Computed values

| compound | system | functional | remark | ⁹¹Zr quadrupole coupling constant C$_{Q}$ [MHz] | net unpaired spin inside the atomic Voronoi polyhedron [electrons] |
|---|---|---|---|---|---|
| baddeleyite (ZrO$_{2}$) | Al$_{\mathrm{Zr}}$-N$_{\mathrm{O}}$ complex, charge -1, spin 1/2, on the O site with 3 Zr at a mean 2.09 Å, about C1 symmetry, nucleus: Zr with 6 O at 2.04 to 2.29 Å and 1 N at 2.20 Å, 2.2 Å from the atom with the most spin | r²SCAN on HSE06 geometries | this charge is never the stable one | -22.8 | -0.002 |